First-principles data

TiRuBi₂O₆ in No. 12 (at 16 GPa) was studied in DFT (r2SCAN), where its longest distance from O to its first shell of neighbours equals 1.967 Å and its change in volume equals -9.100 %.
In₂O₃ in No. 36 (-1.5% biaxial strain in the (001) plane) was studied in hybrid DFT (HSE06), where its longest distance from O to its first shell of neighbours equals 2.086 Å and its strain normal to the (001) plane equals 0.965 %.